Simulation summary

| Crystal | Symmetry | System | Theory | Remark | Result |
|---|---|---|---|---|---|
| BeSnP2 | I-42d | interstitial Cl | r2SCAN, against HSE06's band edges | - | donor transition level below the conduction band minimum 0.20 eV; acceptor level above the VBM 1.44 eV; deepest defect energy level (above the VBM or below the CBM, whichever is closer) 0.20 eV |
| CdZnS2 (cadmium zinc sulfide) | P-4m2, #115 | germanium at the sulfur position | r2SCAN, against HSE06's band edges | - | donor transition level below the conduction band minimum 1.74 eV; acceptor level above the VBM 1.69 eV; deepest defect energy level (above the VBM or below the CBM, whichever is closer) 0.85 eV |
| La3ScO6 (lanthanum scandium oxide) | R-3, #148 | sulfur interstitial | r2SCAN, against HSE06's band edges | - | donor transition level below the conduction band minimum 3.71 eV; acceptor level above the VBM 3.14 eV; deepest defect energy level (above the VBM or below the CBM, whichever is closer) 2.50 eV |
| Ruddlesden–Popper Sr4Ti3O10 | - | silicon at the titanium position | r2SCAN, against HSE06's band edges | - | donor transition level below the conduction band minimum 2.58 eV; deepest defect energy level (above the VBM or below the CBM, whichever is closer) 0.78 eV |
| HgZn3O4 (mercury zinc oxide) | Pmn21, #31 | nitrogen at the oxygen position | r2SCAN, against HSE06's band edges | - | donor transition level below the conduction band minimum 0.79 eV; acceptor level above the VBM 1.07 eV; deepest defect energy level (above the VBM or below the CBM, whichever is closer) 0.44 eV |
| rankinite (tricalcium disilicate) | - | nickel interstitial | r2SCAN, against HSE06's band edges | - | donor transition level below the conduction band minimum 2.04 eV; deepest defect energy level (above the VBM or below the CBM, whichever is closer) 2.04 eV |
| Cu2CdSnSe2S2 | C2, #5 | hydrogen interstitial | a hydrogen-like model (on r2SCAN's band mass) | a hydrogen-like estimate | donor transition level below the conduction band minimum 0.01 eV; deepest defect energy level (above the VBM or below the CBM, whichever is closer) 0.01 eV |
| Sn3GeO5 | P21, #4 | copper interstitial | r2SCAN, against HSE06's band edges | - | donor transition level below the conduction band minimum 1.01 eV; deepest defect energy level (above the VBM or below the CBM, whichever is closer) 1.01 eV |
| Ca2MgO3 | P-3m1 | Tl on Mg's site | r2SCAN, against HSE06's band edges | - | donor transition level below the conduction band minimum 2.24 eV; acceptor level above the VBM 3.64 eV; deepest defect energy level (above the VBM or below the CBM, whichever is closer) 2.24 eV |
| La3Sb5O12 | I-43m, #217 | cadmium at the antimony position | r2SCAN, against HSE06's band edges | - | donor transition level below the conduction band minimum 2.97 eV; acceptor level above the VBM 1.34 eV |
| GaNb3O9 (gallium niobium oxide) | Pmc21, #26 | carbon interstitial | r2SCAN, against HSE06's band edges | - | donor transition level below the conduction band minimum 0.51 eV; deepest defect energy level (above the VBM or below the CBM, whichever is closer) 0.84 eV |
| scandium molybdate | Pbcn, #60 | chlorine interstitial | r2SCAN, against HSE06's band edges | - | donor transition level below the conduction band minimum 3.03 eV; deepest defect energy level (above the VBM or below the CBM, whichever is closer) 2.34 eV; acceptor level above the VBM 2.34 eV |
| Zr2TiO6 (zirconium titanium oxide) | P42/mnm, #136 | iridium at the titanium position | r2SCAN, against HSE06's band edges | - | donor transition level below the conduction band minimum 2.43 eV; acceptor level above the VBM 2.36 eV; deepest defect energy level (above the VBM or below the CBM, whichever is closer) 1.84 eV |
| Zr5Ti7O24 (zirconium titanium oxide) | Pc, #7 | chlorine interstitial | r2SCAN, against HSE06's band edges | - | donor transition level below the conduction band minimum 2.97 eV; acceptor level above the VBM 1.86 eV; deepest defect energy level (above the VBM or below the CBM, whichever is closer) 1.86 eV |
| Ga7Te10 (gallium telluride) | R32, #155 | phosphorus at the tellurium position | r2SCAN+rVV10, against HSE06's band edges | - | donor transition level below the conduction band minimum 1.24 eV; acceptor level above the VBM 0.34 eV; deepest defect energy level (above the VBM or below the CBM, whichever is closer) 0.34 eV |
| Zn2WO4 (zinc tungsten oxide) | C2/c, #15 | silver at the zinc position | r2SCAN, against HSE06's band edges | - | donor transition level below the conduction band minimum 1.45 eV; acceptor level above the VBM 0.42 eV; deepest defect energy level (above the VBM or below the CBM, whichever is closer) 0.42 eV; photon energy ħω_max at the maximum of the defect emission band 0.90 eV; classical capture barrier 0.42 eV |
| Bi24V2O41 (bismuth vanadium oxide) | P222, #16 | zirconium at the vanadium position | r2SCAN, against HSE06's band edges | - | donor transition level below the conduction band minimum 2.01 eV; acceptor level above the VBM 0.78 eV; deepest defect energy level (above the VBM or below the CBM, whichever is closer) 0.78 eV; photon energy ħω_max at the maximum of the defect emission band 1.31 eV; classical capture barrier 0.53 eV |
| α-magnesium sesquicarbide | - | hydrogen interstitial | r2SCAN, against HSE06's band edges | - | donor transition level below the conduction band minimum 0.96 eV; deepest defect energy level (above the VBM or below the CBM, whichever is closer) 0.96 eV; ΔE_form(H_i, q = +1) at the VBM 0.32 eV |
| CdSb2 (cadmium antimonide) | I4122, #98 | mercury interstitial | a hydrogen-like model (on r2SCAN+rVV10's band mass) | a hydrogen-like estimate | donor transition level below the conduction band minimum 0.00 eV; deepest defect energy level (above the VBM or below the CBM, whichever is closer) 0.02 eV |
| Ti7Sn3O20 | Cmmm | Pb on Sn's site | r2SCAN, against HSE06's band edges | - | donor transition level below the conduction band minimum 3.14 eV; acceptor level above the VBM 2.44 eV; deepest defect energy level (above the VBM or below the CBM, whichever is closer) 0.87 eV |
| Bi14WO24 (bismuth tungsten oxide) | P1, #1 | titanium at the bismuth position | r2SCAN, against HSE06's band edges | - | donor transition level below the conduction band minimum 0.67 eV; acceptor level above the VBM 3.32 eV; deepest defect energy level (above the VBM or below the CBM, whichever is closer) 0.67 eV; photon energy ħω_max at the maximum of the defect emission band 2.21 eV; classical capture barrier 1.34 eV |
| brookite titanium dioxide | - | fluorine interstitial | r2SCAN, against HSE06's band edges | - | donor transition level below the conduction band minimum 1.85 eV; deepest defect energy level (above the VBM or below the CBM, whichever is closer) 1.85 eV; acceptor level above the VBM 2.02 eV |
| Ba2Si5N8 | Pmn21 | interstitial Cu | r2SCAN, against HSE06's band edges | - | donor transition level below the conduction band minimum 0.59 eV; deepest defect energy level (above the VBM or below the CBM, whichever is closer) 0.59 eV; acceptor level above the VBM 3.72 eV |
| InAl3N4 (indium aluminum nitride) | Cm, #8 | manganese at the indium position | r2SCAN, against HSE06's band edges | - | donor transition level below the conduction band minimum 1.95 eV; acceptor level above the VBM 2.48 eV; deepest defect energy level (above the VBM or below the CBM, whichever is closer) 1.55 eV |
| boron carbide | Cm, #8 | beryllium at the boron position | r2SCAN, against HSE06's band edges | - | donor transition level below the conduction band minimum 2.51 eV; deepest defect energy level (above the VBM or below the CBM, whichever is closer) 1.73 eV; depth of the impurity acceptor level above the top of the valence band 2.07 eV |
| SnS2 | Fd-3m | V on Sn's site | r2SCAN, against HSE06's band edges | - | donor transition level below the conduction band minimum 1.29 eV; acceptor level above the VBM 1.15 eV; deepest defect energy level (above the VBM or below the CBM, whichever is closer) 0.92 eV |
| MgGaAlO4 (magnesium gallium aluminum oxide) | P4122, #91 | gallium on the aluminum site | r2SCAN, against HSE06's band edges | - | donor transition level below the conduction band minimum 4.90 eV; deepest defect energy level (above the VBM or below the CBM, whichever is closer) 0.69 eV |
| MgHg2S3 | Imm2 | interstitial S | r2SCAN+rVV10, against HSE06's band edges | - | donor transition level below the conduction band minimum 1.09 eV; deepest defect energy level (above the VBM or below the CBM, whichever is closer) 0.45 eV |
| layered perovskite calcium pyroniobate | P21, #4 | silicon at the niobium position | r2SCAN, against HSE06's band edges | - | donor transition level below the conduction band minimum 2.77 eV; acceptor level above the VBM 1.83 eV; deepest defect energy level (above the VBM or below the CBM, whichever is closer) 1.83 eV; photon energy ħω_max at the maximum of the defect emission band 1.15 eV; classical capture barrier 0.20 eV |
| CuBC4N4 | P-43m | interstitial Li | r2SCAN, against HSE06's band edges | - | donor transition level below the conduction band minimum 1.70 eV; acceptor level above the VBM 3.13 eV; deepest defect energy level (above the VBM or below the CBM, whichever is closer) 1.70 eV |
| olivine-type calcium orthogermanate | - | magnesium interstitial | r2SCAN, against HSE06's band edges | - | donor transition level below the conduction band minimum 1.68 eV; deepest defect energy level (above the VBM or below the CBM, whichever is closer) 1.68 eV |
| tetradymite-type Bi2Te2Se | - | palladium interstitial | r2SCAN+rVV10, against HSE06's band edges | - | donor transition level below the conduction band minimum 0.54 eV; deepest defect energy level (above the VBM or below the CBM, whichever is closer) 0.16 eV |